Calculated properties

* CaMo2O2(PO4)2 (C2/c): r2SCAN+U bandgap pressure coefficient αP -33.9 meV/GPa, computed dE_g/d ln V 4.16 eV, computed hydrostatic deformation potential of the lowest direct gap (dE/d ln V) 3.76 eV, volume scaling exponent of the magnetic moment 0.16, bulk modulus of elasticity 123 GPa
* V4O3F9 (C2): r2SCAN+U bandgap pressure coefficient αP 29.6 meV/GPa, computed dE_g/d ln V -0.74 eV, computed hydrostatic deformation potential of the lowest direct gap (dE/d ln V) -0.60 eV, volume scaling exponent of the magnetic moment 0.05, bulk modulus of elasticity 25.1 GPa
* Zr(NH3)F4 (P-1, #2): r2SCAN+rVV10 bandgap pressure coefficient αP -14.1 meV/GPa, computed dE_g/d ln V 0.57 eV, computed hydrostatic deformation potential of the lowest direct gap (dE/d ln V) 0.17 eV, bulk modulus of elasticity 40.4 GPa
* AgScSnTe3 (P2_1/m, #11): r2SCAN+rVV10 bandgap pressure coefficient αP -63.5 meV/GPa, computed dE_g/d ln V 2.91 eV, computed hydrostatic deformation potential of the lowest direct gap (dE/d ln V) 2.38 eV, bulk modulus of elasticity 45.8 GPa
* Sr2MnMoN4 (Pmmn): r2SCAN bandgap pressure coefficient αP -33.3 meV/GPa, computed dE_g/d ln V 3.26 eV, computed hydrostatic deformation potential of the lowest direct gap (dE/d ln V) 4.10 eV, volume scaling exponent of the magnetic moment 0.23, bulk modulus of elasticity 97.9 GPa
* C11H18O4 (P2_1, #4): r2SCAN+rVV10 bandgap pressure coefficient αP -119 meV/GPa, computed dE_g/d ln V 1.16 eV, computed hydrostatic deformation potential of the lowest direct gap (dE/d ln V) 0.72 eV, bulk modulus of elasticity 9.7 GPa
* RbVF4 (Cmmm, #65): r2SCAN+U bandgap pressure coefficient αP -10.0 meV/GPa, computed dE_g/d ln V 0.53 eV, computed hydrostatic deformation potential of the lowest direct gap (dE/d ln V) 0.38 eV, volume scaling exponent of the magnetic moment 0.08, bulk modulus of elasticity 53.1 GPa
* Ba7Cu3H17 (P31c, #159): r2SCAN bandgap pressure coefficient αP -14.5 meV/GPa, computed dE_g/d ln V 0.46 eV, computed hydrostatic deformation potential of the lowest direct gap (dE/d ln V) 0.13 eV, bulk modulus of elasticity 32.0 GPa